Simulation summary

Task: estimate the LAK on r²SCAN geometries result for an O atom (bonded to 1 In, 1 Ga and 1 Zn; to 1 In, 1 Ga and 2 Zn without the defect; 3.38 Å from the defect) at an O vacancy holding one H (charge +1; as H on metal; the missing O was bonded to 2 Ga and 2 Zn; nearest metals Zn at 1.6 Å, Zn at 2.2 Å, Ga at 2.3 Å, Ga at 2.6 Å and Ga at 3.5 Å) in amorphous InGaZnO4 (cooled at 3 K/ps) (remark: such values missed their lab check; a learned potential made the glass).
Answer: ¹⁷O C_Q 3.18 MHz